First-principles data

An Y dopant on a C site ($\mathrm{Y_{C}}$) in 4H-CSi (4H polytype, C k site, charge state +3, off-site Y resembling an interstitial-vacancy pair, free-carrier scattering neglected, directionally averaged) was studied in r²SCAN + T-matrix and Boltzmann transport (remark: this method missed its lab check on dopants that give free carriers; the defect's scattering is probably a little low), where its defect concentration n$_{d}$ that lowers κ$_{L}$ by 10% at room temperature equals 1.1e+18 per cm³ and its defect concentration n$_{d}$ that lowers κ$_{L}$ by 50% at room temperature equals 2.3e+19 per cm³.

Within r²SCAN+rVV10, the reaction Si-N + NH3 → Si-NH2 + H-N of one molecule with one Si-N bond in non-crystalline Si$_{3}$N$_{4}$ (reaction product for a single bond of length 1.8 Å selected for low TS energy, target Si bound to 4 N, departing N bound to 3 Si at 114° and 115° from the bond) (remark: a learned potential made the glass; other bonds change too; the attacked bond doesn't fully break) is found to have a Si(attacked)–N(leaving) distance of 2.01 Å, a r(Si_attacked–N_molecule) of 1.89 Å, a distance between the N of the molecule and the transferred H of 3.54 Å and a d(N_leaving–H_transferred) of 1.03 Å.

Within RPBE ΔSCF on r²SCAN+rVV10 geometries, a C atom (bonded to 3 H and Si; one of 3 alike) of intact adsorbed SiHMe3 on bare Cu(111) (coverage 1.14 per nm²) (remark: not checked against measurements; the hole is probably overscreened in this small cell) is found to have a core-level C 1s binding-energy shift (relative to C bonded to 3 H and Si in gaseous SiHMe3, after adding the adsorbate-free surface's work function) of -0.59 eV.

An O atom (bonded to 3 Ga; 2.75 Å from the defect) at an O vacancy (charge +2; the missing O was bonded to 3 Ga; nearest metals Ga at 2.2 Å, Ga at 2.4 Å, Ga at 2.7 Å, Ga at 3.4 Å and Ga at 3.5 Å) in amorphous Ga2O3 was studied in DFT-r2SCAN (remark: such values missed their lab check; a learned potential made the glass), where its electric quadrupole coupling constant C_Q of the O-17 nucleus equals 5.08 MHz and its asymmetry η$_{Q}$ of the quadrupole coupling tensor equals 0.87.

$\mathrm{C_{i}}$ diffusion in cubic Al$_{2}$Au (Fm$\bar{3}$m, no. 225) was studied in DFT-r2SCAN (remark: not checked against measurements), where its 3D migration energy barrier E$_{m}$ without zero-point correction equals 0.96 eV and its ZPE-corrected migration barrier for 3D diffusion equals 0.93 eV.

Within ωB97M-V//r²SCAN+rVV10, the etch step (*O)2SiF2 + HF(g) → (*O)SiF3 + *OH (HF breaking the Si-O back bond, with a neighbouring group of the surface as the proton's relay) on amorphous SiO2 with 4.1 OH per nm² (at a site where one Si atom starts bonded to F at 1.58, F at 1.58, O at 1.59, O at 1.61 Å, 1.45 nm² cell) (remark: r2SCAN+rVV10 missed its lab check on barriers; one patch of a glass that a learned potential made; one site of one small amorphous model; the surface is metastable, as it has a lower form) is found to have a forward activation barrier starting from the adsorbed reactant of 2.59 eV and an energy of the TS referenced to the separated reactants of 2.02 eV.

Y2Al (Pnma) (r2SCAN structure, axes b < a < c) was studied in LAK, where its ballistic-limit conductance per cross-sectional area, current crossing the (111) plane equals 0.287 ×10¹⁵ S/m².

wurtzite AlN with Sc on 41.7% of the cation sites ((0001) film at -1% biaxial strain, one quasi-random Al28Sc20N48 cell, uniform polarization reversal through the layered hexagonal structure) was studied in r²SCAN+rVV10 (remark: this method missed its lab check; real films switch at far lower fields), where its forward-switching intrinsic E$_{c}$, from the steepest gradient of the energy–polarization path equals 22.1 MV/cm and its intrinsic coercive field for backward switching, from the steepest slope of the energy path equals 22.3 MV/cm.

An O atom (neighbours Zn at 1.94 Å (which has 5 O), Zn at 1.97 Å (4 O), Zn at 2.12 Å (4 O), In at 2.14 Å (4 O); 3.42 Å from the defect) at an O vacancy holding two H (charge +1; as H2; the missing O was bonded to 2 In and 2 Zn; nearest metals In at 2.1 Å, Zn at 2.3 Å, In at 2.6 Å, Zn at 3.0 Å and Ga at 3.4 Å) in non-crystalline In–Ga–Zn oxide with [In]:[Ga]:[Zn] = 1:1:2 was studied in DFT-r2SCAN (remark: not checked against measurements; a learned potential made the glass; it may ionize in a larger cell; this form is never the stable one in HSE06), where its one-third of the trace of the ¹⁷O hyperfine tensor equals -83.0 MHz, its smallest-magnitude principal value of the ¹⁷O hyperfine tensor equals -69.0 MHz, its principal ¹⁷O hyperfine coupling constant of intermediate magnitude equals -70.0 MHz and its ¹⁷O hyperfine principal value (largest in magnitude) equals -110 MHz.

SiN* dissociation to N* and Si* on NiSi(111) with mixed Ni/Si termination was studied in rev-vdW-DF2 (remark: not checked against measurements), where its ΔE$_{rxn}$ (species adsorbed separately) equals -0.31 eV.

Within ωB97M-V//PBE0-D3(BJ), the gas-phase reaction SiMe3Br → SiMe3 + Br is found to have a bond dissociation enthalpy (BDE) at 298 K of 421.2 kJ mol⁻¹, a G(products) − G(reactants) at 298 K and 1 bar of 380 kJ mol⁻¹, a G(products) − G(reactants) at 500 K and 1 bar of 352 kJ mol⁻¹ and a G(products) − G(reactants) at 700 K and 1 bar of 324 kJ mol⁻¹.

Within transition-state theory on ωB97M(2)//PBE0-D3(BJ), the gas-phase reaction AlH2(OEt) → AlH3 + MeCHO (remark: not checked against measurements; the saddle lies below the separated products) is found to have a base-10 logarithm of the high-pressure limiting rate constant (in s⁻¹) at 200 °C of -4.5, a base-10 logarithm of the high-pressure limiting rate constant (in s⁻¹) at 300 °C of -0.9 and a base-10 logarithm of the high-pressure limiting rate constant (in s⁻¹) at 400 °C of 1.2.

A monovacancy adjacent to Cl at an interstitial site ($\mathrm{V_{Si}}$–$\mathrm{Cl_{i}}$) in diamond cubic Si (net magnetization 0 μB (q = +1), 1 μB (q = 0)) was studied in HISS (remark: may be a broken-symmetry spin state), where its ΔQ (+1/0) equals 3.48 amu^½ Å and its maximum atomic displacement between charge states +1 and 0 equals 0.49 Å.

F on C's site in C (Fd-3m) (charge +2, spin 1/2, about C3v symmetry, nucleus: C with 4 C at 1.53 to 1.57 Å, 2.31 Å from the atom with the most spin, mean of 6 alike) was studied in DFT-HSE06, where its ¹³C Fermi contact term a equals 12.3 MHz, its anisotropic ¹³C HFC A$_{aniso}$ (A∥ = A$_{iso}$ + 2A_aniso) equals 1.34 MHz, its local spin population from Voronoi analysis equals 0.011 electrons, its integrated s spin density inside the atomic PAW sphere equals 0.002 electrons and its N$_{p}$↑ − N$_{p}$↓ in the atom's PAW sphere equals 0.006 electrons.

Within HSE06 ΔSCF, a Ge atom (bonded to 2 Si at 2.43 to 2.45 Å and 1 Ge at 2.50 Å; 1.8 Å from the defect's centre; 5.9 Å into the Si0.75Ge0.25 from the interface) at a Si vacancy (charge -2; 4.8 Å into the Si0.75Ge0.25 from the interface) in a stack of SiO2 on Si0.75Ge0.25(001) strained to Si (remark: atoms' shifts narrowly missed their lab check; one small model of the interface; the alloy is an ordered stand-in) is found to have a Ge 2p XPS chemical shift relative to the average binding energy inside defect-free Si$_{0.75}$Ge$_{0.25}$ of -1.20 eV.

Within r²SCAN + Landauer transport, the asymmetric 41.0° grain boundary (1 -11 7)/(3 -3 1) (Σ57) in fluorite CoSi2 (remark: this method missed its lab check on pure metals' clean boundaries; a form of nearly equal energy has another resistance) is found to have a Sharvin-corrected specific resistance of 2.35 fΩ m², an electron reflection coefficient R (mean), (1 $\bar{1}$1 7) side incidence of 65.0 %, an electron reflection coefficient R (mean), (3 $\bar{3}$ 1) side incidence of 65.5 % and a conductance per area from the Landauer formula of 0.2782 ×10¹⁵ S/m².

Within ωB97M-V//ωB97X-D3(BJ), gaseous InH3(AsH3) (name: (arsine)trihydridoindium) is found to have a weight of H-centered 1s orbitals in the relaxed anion's excess-electron orbital of 35 %, a weight of In-centered 5p orbitals in the relaxed anion's excess-electron orbital of 29 %, a weight of As-centered 4p orbitals in the relaxed anion's excess-electron orbital of 16 %, a weight of As-centered 4s orbitals in the relaxed anion's excess-electron orbital of 5 %, a weight of In-centered 5s orbitals in the relaxed anion's excess-electron orbital of 5 % and a contribution from outside the free atoms' occupied shells to the extra electron's orbital in the optimised anion of 9 %.

gaseous GeBr3I (name: tribromoiodogermane) was studied in binary-encounter-Bethe (BEB) theory on Hartree-Fock orbitals with an ωB97M-V threshold (remark: not checked against measurements), where its electron-impact ionization rate constant (Maxwellian EEDF, T$_{e}$ = 2 eV) equals 6.2e-16 m³/s, its electron-impact ionization rate constant (Maxwellian EEDF, T$_{e}$ = 3 eV) equals 5.1e-15 m³/s, its electron-impact ionization rate constant (Maxwellian EEDF, T$_{e}$ = 5 eV) equals 3.2e-14 m³/s and its electron-impact ionization rate constant (Maxwellian EEDF, T$_{e}$ = 10 eV) equals 1.6e-13 m³/s.

Within r²SCAN+rVV10, one triplet O2 molecule in non-crystalline Si$_{4}$O$_{5}$N$_{2}$ (at one cell's bottleneck, in a ring of 6 Si, 3 N and 3 O atoms, centred 1.85 Å from the nearest atom of the undisturbed glass, closest contact O to O 2.47 Å, at the transition state) (remark: a learned potential made the glass; the search can miss sites where the gas takes an electron or reacts) is found to have a highest harmonic vibrational wavenumber of the guest in the rigid glass of 1600 1/cm, an ω$_{harm}$ of the guest (2nd highest mode, fixed host) of 290 1/cm, a 3rd highest harmonic frequency from the guest-only partial Hessian of 250 1/cm, a 4th highest guest harmonic frequency in the frozen-host approximation of 200 1/cm and a 5th highest guest harmonic frequency in the frozen-host approximation of 190 1/cm.

A surface Mo atom (bonded to 10 Mo, and to N and Sn of the adsorbate; 0.2 Å above the adsorbate-free surface's top heavy atom; one of 3 alike) beside reacted Sn(NMe2)4 (split into C4H12N2Sn (on Mo) and 2 × C2H6N (on Mo)) on pristine Mo(110) (surface concentration Γ = 0.89 nm⁻²) was studied in r²SCAN+rVV10 (remark: other products may be lower), where its d$_{min}$(Mo–Mo) equals 2.67 Å, its maximum Mo–Mo bond length equals 3.28 Å, its surface–adsorbate Mo–N bond length equals 2.27 Å and its surface–adsorbate Mo–Sn bond length equals 3.06 Å.

the gas-phase dissociation GeCl2(NEt2)⁺ → GeCl2 + NEt2⁺ (rearranged) was studied in ωB97M-V//ωB97X-D3(BJ) (remark: not checked against measurements; the ion is at best metastable), where its reaction energy for dissociation at 0 K equals -1.00 eV.

An O atom (bonded to 3 In at 2.05 to 2.14 Å) in amorphous In$_{2}$O$_{3}$ (a-In$_{2}$O$_{3}$) (quenched, defect-free, sample ID 3) was studied in HSE06 on r²SCAN geometries (remark: such values missed their lab check; a learned potential made the glass), where its electric quadrupole coupling constant C_Q of the O-17 nucleus equals 3.60 MHz.

Ti(NMe2)4 adsorbed on hydroxylated anatase TiO2(001), with 4.7 terminal OH per nm² (coverage 0.78 per nm², reacted: TiC8H25N4 (with H from the surface, on O)) was studied in r²SCAN+rVV10 (remark: not checked against measurements; the real surface's reconstruction is left out; other products may be lower), where its adsorption energy of the reacted state relative to the gas-phase molecule (negative if exothermic) equals -2.12 eV.

P-4m2 Si$_{3}$Ge with 1.56% of the Ge atoms replaced by P (1.9×10²⁰ cm⁻³) (ordered alloy, neutral dopants in a periodic supercell, undoped r2SCAN lattice parameters, without SOC) was studied in DFT-r2SCAN (remark: the same calculation in HSE06 missed its lab check; the sampled k-points may miss some valleys), where its Fermi level position with respect to the valence band edge (E$_{F}$ − E$_{v}$) equals 0.760 eV, its m*$_{opt}$ (electrons) equals 0.456 mₑ and its unscreened free-carrier plasma energy equals 0.755 eV.